PBE+D3(BJ) run on ReSTe (R3m), at 2 GPa finished: DOS within ~0.2 eV of EF = 0.711 states/eV per atom, average Fermi velocity = 3.409 10⁵ m/s